InZnAu₄La in I4̄m2, no. 119 by SevenNet-l3i5 (machine-learned potential) -> modulus of rigidity (Hill average) 14.68 GPa, VRH-averaged elastic modulus E 41.88 GPa, elastic stiffness coefficient c11 117.5 GPa, elastic stiffness coefficient c12 87.84 GPa, elastic stiffness coefficient c13 75.87 GPa, elastic stiffness coefficient c33 145.6 GPa
Sr2MnTeO6 in Fm-3m by TASK (remark: not the ground state) -> net magnetization 0.50 μB/atom